r²SCAN predicts that a Ga atom (bonded to 4 O; 3.80 Å from the defect) at interstitial H (charge +1; as a hydroxyl; nearest metals In at 2.6 Å, In at 2.8 Å, In at 2.9 Å, In at 3.0 Å and Ga at 3.1 Å) in amorphous In-Ga-Zn oxide (In:Ga:Zn = 2:2:1) (remark: not checked against measurements; a learned potential made the glass; without the cell's charged background, about 0.2 eV higher per unit of positive charge; with the core hole its sign may differ) has an initial-state ΔBE(Ga 1s) vs. the Ga mean in the defect-free film of 0.37 eV and an initial-state Ga 1s core-level binding energy shift relative to the same atom in the defect-free structure of 0.07 eV.
r²SCAN gives a Ga atom (bonded to 4 O; 3.76 Å from the defect) at interstitial H (charge -1; as H on metal; nearest metals Zn at 1.8 Å, In at 1.9 Å, In at 2.8 Å, Ga at 2.8 Å and In at 3.1 Å) in low-density amorphous InGaZnO4 (5.24 g/cm³) (remark: not checked against measurements; a learned potential made the glass; usually not the lowest form at this charge; without the cell's charged background, about 0.2 eV higher per unit of positive charge; with the core hole its sign may differ) an initial-state ΔBE(Ga 1s) vs. the Ga mean in the defect-free film of -0.03 eV and an initial-state Ga 1s core-level binding energy shift relative to the same atom in the defect-free structure of 0.11 eV.
r²SCAN predicts that a Ga atom (bonded to 4 O; 3.02 Å from the defect) at interstitial H (charge +1; as a hydroxyl; nearest metals Zn at 2.3 Å, Zn at 2.4 Å, Zn at 2.5 Å, Zn at 2.7 Å and Zn at 3.0 Å) in amorphous Ga-Zn oxide (Ga:Zn = 1:5) (remark: not checked against measurements; a learned potential made the glass; without the cell's charged background, about 0.2 eV higher per unit of positive charge; with the core hole its sign may differ) has an initial-state ΔBE(Ga 1s) vs. the Ga mean in the defect-free film of 0.38 eV and an initial-state Ga 1s core-level binding energy shift relative to the same atom in the defect-free structure of 0.13 eV.
r²SCAN gives a Ga atom (bonded to 4 O; 2.87 Å from the defect) at interstitial H (charge +1; as a hydroxyl; nearest metals Ga at 2.4 Å, In at 2.6 Å, Ga at 2.9 Å, In at 3.0 Å and In at 3.2 Å) in amorphous indium-gallium oxide (1:1 In:Ga) (remark: not checked against measurements; a learned potential made the glass; without the cell's charged background, about 0.2 eV higher per unit of positive charge; with the core hole its sign may differ) an initial-state ΔBE(Ga 1s) vs. the Ga mean in the defect-free film of -0.25 eV and an initial-state Ga 1s core-level binding energy shift relative to the same atom in the defect-free structure of 0.14 eV.